Computed values

## Mo<sub>2</sub>Se<sub>3</sub>Te (Imm2), under biaxial strain of +3% in the (010) plane, other dimensions fixed
rev-vdW-DF2 results
orientationally averaged effective hole mass (harmonic average): 0.976 m_0
elastic strain energy: 22.10 meV per atom
average of the two in-plane principal stresses (tension taken as positive): 5.251 GPa

## PZT 50/50 (P4/mmm)
PBE results
orientationally averaged effective hole mass (harmonic average): 0.405 m_0

## beta-silicon nitride, +3% biaxial strain parallel to (11-20)
PBEsol results
orientationally averaged effective hole mass (harmonic average): 0.996 m_0
average of the two in-plane principal stresses (tension taken as positive): 13.09 GPa

## LaScS<sub>3</sub> (Pnma), -1.5% biaxial strain parallel to (010)
PBEsol results
orientationally averaged effective hole mass (harmonic average): 0.455 m_0
elastic strain energy: 4.740 meV per atom
average of the two in-plane principal stresses (tension taken as positive): -2.253 GPa

## tungsten trioxide (Cmcm), shear strain of +4.5% between the [001] and [100] directions
r2SCAN results
remark: doubtful
orientationally averaged effective hole mass (harmonic average): 1.568 m_0

## WMo<sub>3</sub>S<sub>8</sub> (Pmm2)
GFN1-xTB (tight binding) results
remark: doubtful: it relaxed to a cell whose proportions differ from the given one's by over 8%
orientationally averaged effective hole mass (harmonic average): 0.941 m_0
Hill-averaged shear modulus G<sub>H</sub>: 27.97 GPa
isotropic Young's modulus in the Voigt–Reuss–Hill (VRH) scheme: 71.92 GPa
Poisson's ratio (Voigt–Reuss–Hill average): 0.285

## rutile titanium dioxide
PBE results
orientationally averaged effective hole mass (harmonic average): 2.865 m_0
measured: TiO2 (anatase, I41/amd): hole mass = 0.8 m_e (298 K)

## cubic calcium titanate (Pm-3m)
PBE results
remark: doubtful
orientationally averaged effective hole mass (harmonic average): 1.173 m_0

## PbAs<sub>2</sub>S<sub>4</sub> (Pnma), at a pressure of 8 GPa
PBE results
orientationally averaged effective hole mass (harmonic average): 0.540 m_0

## CsBiMo2O8 (P-3m1)
SCAN results
remark: doubtful
orientationally averaged effective hole mass (harmonic average): 1.989 m_0

## PbBi<sub>2</sub>TiO<sub>6</sub> (R32), at a pressure of 6 GPa
r²SCAN+rVV10 results
orientationally averaged effective hole mass (harmonic average): 0.703 m_0

## CdZn3O4 (P-43m)
GLLB-SC results
orientationally averaged effective hole mass (harmonic average): 0.560 m_0